Calculated properties

Task: estimate the HSE06 result for AlCuNi2 [I4/mmm].
Answer: density of states within about 0.2 eV of the Fermi level 0.215 states/eV per atom and mean Fermi velocity 10.10 10⁵ m/s

Task: estimate the optB88-vdW result for InNi3 [P63/mmc].
Answer: density of states within about 0.2 eV of the Fermi level 1.133 states/eV per atom, spin polarisation near the Fermi level -36.50 % and largest spin moment on one atom 0.159 μB

Q: What does MS0 give for the (001) surface of Ta2Ti3C5 [Immm] (7.7 Å film)?
A: The density of states within about 0.2 eV of the Fermi level is 0.345 states/eV per atom.

Task: estimate the BEEF-vdW result for Nb2ZrC2 [Immm].
Answer: density of states within about 0.2 eV of the Fermi level 0.322 states/eV per atom

Q: What does r2SCAN+SOC give for the (100) surface of HfNbSn [I4/mmm] (6.0 Å film)?
A: The density of states within about 0.2 eV of the Fermi level is 1.169 states/eV per atom.

Q: What does PBEsol give for CuNiLaCa [Amm2]?
A: The density of states within about 0.2 eV of the Fermi level is 0.739 states/eV per atom and the mean Fermi velocity is 3.521 10⁵ m/s.

Q: What does LDA give for a sheet of ZrSnS2Te2 [Pm] (3 layers)?
A: The density of states within about 0.2 eV of the Fermi level is 0.262 states/eV per atom.

Task: estimate the SG4 result for the (101) surface of PdTl2 [I4/mcm] (6.5 Å film).
Answer: density of states within about 0.2 eV of the Fermi level 0.532 states/eV per atom

Q: What does LDA give for VGeSb(100) [P4/nmm] (5.4 Å thick film) (remark: doubtful: the run may have ended in a false, metastable or unconverged electronic or spin state)?
A: The density of states within about 0.2 eV of the Fermi level is 1.345 states/eV per atom and the largest spin moment on one atom is 0.000 μB.

Task: estimate the HSE06 result for the (001) surface of Au8ZnAl2 [P-1] (13.2 Å film).
Answer: density of states within about 0.2 eV of the Fermi level 0.238 states/eV per atom

Task: estimate the r2SCAN+D3(BJ) result for an isolated sheet of 1T-PdSe2 (3-layer).
Answer: density of states within about 0.2 eV of the Fermi level 0.385 states/eV per atom

Q: What does OFR2 give for InAgLa4 [P4/mmm]?
A: The density of states within about 0.2 eV of the Fermi level is 1.286 states/eV per atom.

Task: estimate the r2SCAN+SOC result for Mo5Ta3(100) [I4mm] (6.7 Å thick film).
Answer: density of states within about 0.2 eV of the Fermi level 0.947 states/eV per atom

Task: estimate the PBEsol result for BaHfAs2 [R-3m].
Answer: density of states within about 0.2 eV of the Fermi level 0.188 states/eV per atom, mean Fermi velocity 5.888 10⁵ m/s, shear modulus (Hill average) 40.14 GPa, Young's modulus (Hill average) 101.1 GPa, elastic constant C11 114.0 GPa and elastic constant C12 33.81 GPa

Q: What does PBEsol give for NiCoLaP2(100) [I-4m2] (7.6 Å thick film)?
A: The density of states within about 0.2 eV of the Fermi level is 0.633 states/eV per atom and the largest spin moment on one atom is 0.000 μB.

Task: estimate the HSE06 result for Y5P4S(100) [I4/m] (8.8 Å thick film).
Answer: density of states within about 0.2 eV of the Fermi level 0.203 states/eV per atom

Task: estimate the PBEsol result for a film with its surfaces parallel to the (100) planes of WHfO4 (film thickness ca. 10 Å, Miller indices {110} in the underlying tetragonal lattice, S substitution at the outermost O positions).
Answer: density of states within about 0.2 eV of the Fermi level 0.475 states/eV per atom

Q: What does PBEsol give for Ti2N(10-10) [P-31m] (11.8 Å thick film)?
A: The density of states within about 0.2 eV of the Fermi level is 0.787 states/eV per atom.

Task: estimate the SG4 result for the (11-20) surface of Hf2ZnC [R-3m] (4.9 Å film).
Answer: density of states within about 0.2 eV of the Fermi level 0.967 states/eV per atom

Task: estimate the vdW-DF2 result for Ir2HfY(110) [P4/mmm] (9.1 Å thick film).
Answer: density of states within about 0.2 eV of the Fermi level 0.622 states/eV per atom

Task: estimate the HSE06 result for Zn2Pd6B(111) [Fm-3m] (4.6 Å thick film) (remark: doubtful).
Answer: density of states within about 0.2 eV of the Fermi level 0.337 states/eV per atom

Task: estimate the HSE06 result for a film with its surfaces parallel to the (110) planes of BiMnO4 (thickness ≈ 8 Å, indices referred to the ordered cell, S substituted for the outermost O).
Answer: density of states within about 0.2 eV of the Fermi level 0.177 states/eV per atom, spin polarisation near the Fermi level 100 % and largest spin moment on one atom 2.419 μB

Q: What does PBEsol give for NbTa2(100) [I4/mmm] (11.5 Å thick film)?
A: The density of states within about 0.2 eV of the Fermi level is 1.167 states/eV per atom.

Q: What does PBEsol give for Ir2AuSi2 [I4/mmm]?
A: The density of states within about 0.2 eV of the Fermi level is 0.189 states/eV per atom, the shear modulus (Hill average) is 74.46 GPa, the Young's modulus (Hill average) is 199.6 GPa, the elastic constant C11 is 256.4 GPa, the elastic constant C12 is 175.6 GPa and the elastic constant C13 is 163.7 GPa.